DFT results

amorphous oxide with a metal composition of In:Ga:Zn = 1:2:1, O atom (bonded to 1 In, 1 Ga and 1 Zn at 1.81 to 2.08 Å), quenched, defect-free, sample ID 1; r²SCAN (remark: such values missed their lab check; a learned potential made the glass); C_Q(¹⁷O) 4.96 MHz; ηQ 0.40
InGaZnO₄ in the amorphous state, O atom (bonded to 1 In, 1 Ga and 1 Zn; 3.75 Å from the defect) at interstitial H (charge -1; as a hydroxyl; nearest metals Zn at 2.4 Å, Zn at 2.5 Å, Zn at 2.6 Å, In at 2.6 Å and Ga at 2.8 Å); HSE06 on r2SCAN geometries (remark: such values missed their lab check; a learned potential made the glass; it may ionize in a larger cell; metals trap two of the electrons, and in HSE06 such forms are almost never as stable as charge +1; the sign means little, as η is near 1); C_Q(¹⁷O) -5.26 MHz
amorphous oxide with a metal composition of In:Ga:Zn = 3:1:2, O atom (bonded to 3 In and 1 Zn; 3.68 Å from the defect) (the lower in coupling of 2 such) at interstitial H (charge -1; as a hydroxyl; nearest metals Zn at 2.3 Å, In at 2.4 Å, In at 2.7 Å, In at 2.8 Å and In at 3.0 Å); HSE06 on r2SCAN geometries (remark: such values missed their lab check; a learned potential made the glass; metals trap two of the electrons, and in HSE06 such forms are almost never as stable as charge +1; includes a lasting rearrangement of the glass); C_Q(¹⁷O) -2.89 MHz
amorphous oxide of In and Ga in the atomic ratio 3:1, O atom (bonded to 2 In and 1 Ga; 3.19 Å from the defect) (the higher in coupling of 2 such) at an O vacancy (charge 0; the missing O was bonded to 3 In and 1 Ga; nearest metals In at 1.9 Å, In at 2.2 Å, In at 2.5 Å, Ga at 3.1 Å and Ga at 3.5 Å); r²SCAN (remark: such values missed their lab check; a learned potential made the glass; it may ionize in a larger cell; includes a lasting rearrangement of the glass); C_Q(¹⁷O) 5.00 MHz; ηQ 0.80
In₂O₃ in the amorphous state, O atom (bonded to 3 In at 2.10 to 2.13 Å), quenched, defect-free, sample ID 2; r²SCAN (remark: such values missed their lab check; a learned potential made the glass); C_Q(¹⁷O) 5.25 MHz; ηQ 0.89
amorphous oxide with a metal composition of In:Ga:Zn = 5:1:3, O atom (bonded to 3 In; 2.93 Å from the defect) at interstitial H (charge -1; as a hydroxyl; nearest metals Zn at 2.6 Å, In at 2.6 Å, Zn at 3.0 Å, In at 3.0 Å and In at 3.2 Å); LAK on r2SCAN geometries (remark: such values missed their lab check; a learned potential made the glass; it may ionize in a larger cell; metals trap two of the electrons, and in HSE06 such forms are almost never as stable as charge +1; includes a lasting rearrangement of the glass); C_Q(¹⁷O) 3.61 MHz
amorphous oxide with a metal composition of In:Ga:Zn = 1:3:6, O atom (bonded to 1 Ga and 3 Zn; to 1 Ga and 2 Zn without the defect; 3.49 Å from the defect) at interstitial H (charge +1; as a hydroxyl; nearest metals Zn at 2.4 Å, Ga at 2.4 Å, Ga at 2.5 Å, Ga at 2.5 Å and Zn at 2.6 Å); HSE06 on r2SCAN geometries (remark: such values missed their lab check; a learned potential made the glass; includes a lasting rearrangement of the glass; the sign means little, as η is near 1); C_Q(¹⁷O) -3.59 MHz
amorphous In-Ga-Zn oxide (In:Ga:Zn = 2:1:1), O atom (bonded to 2 In and 1 Ga; 3.93 Å from the defect) at interstitial H (charge -1; as a hydroxyl; nearest metals In at 2.8 Å, In at 2.8 Å, In at 2.9 Å, In at 3.0 Å and In at 3.1 Å); r²SCAN (remark: such values missed their lab check; a learned potential made the glass; it may ionize in a larger cell; metals trap two of the electrons, and in HSE06 such forms are almost never as stable as charge +1; includes a lasting rearrangement of the glass); C_Q(¹⁷O) 6.14 MHz; ηQ 0.75
amorphous In-Ga-Zn oxide (In:Ga:Zn = 2:2:1), O atom (bonded to 3 In and 1 Ga at 2.06 to 2.31 Å), defect-free, quenched sample 5; LAK on r2SCAN geometries (remark: such values missed their lab check; a learned potential made the glass); C_Q(¹⁷O) 1.53 MHz
amorphous oxide with a metal composition of In:Ga:Zn = 1:4:1, O atom (bonded to 2 Ga and 1 Zn; 2.77 Å from the defect) at an O vacancy (charge 0; the missing O was bonded to 1 In and 2 Ga; nearest metals In at 1.1 Å, Ga at 1.5 Å, Ga at 3.2 Å, Ga at 3.3 Å and Ga at 3.4 Å); HSE06 on r2SCAN geometries (remark: such values missed their lab check; a learned potential made the glass; includes a lasting rearrangement of the glass); C_Q(¹⁷O) 6.17 MHz
amorphous oxide with a metal composition of In:Ga:Zn = 2:1:2, O atom (bonded to 1 In, 1 Ga and 1 Zn; 3.24 Å from the defect) at an O vacancy holding one H (charge -1; as H on metal; the missing O was bonded to 2 In, 1 Ga and 1 Zn; nearest metals Zn at 1.9 Å, In at 2.0 Å, In at 2.5 Å, Ga at 2.6 Å and Zn at 3.2 Å); r²SCAN (remark: such values missed their lab check; a learned potential made the glass; metals trap two of the electrons, and in HSE06 such forms are almost never as stable as charge +1); C_Q(¹⁷O) 3.27 MHz; ηQ 0.69
amorphous oxide with a metal composition of In:Ga:Zn = 1:1:4, O atom (bonded to 1 Ga and 2 Zn; 3.97 Å from the defect) at an O vacancy holding one H (charge +1; as H on metal; the missing O was bonded to 1 In and 3 Zn; nearest metals Zn at 1.7 Å, Zn at 1.9 Å, In at 2.2 Å, Zn at 2.5 Å and Ga at 3.6 Å); HSE06 on r2SCAN geometries (remark: such values missed their lab check; a learned potential made the glass); C_Q(¹⁷O) 5.52 MHz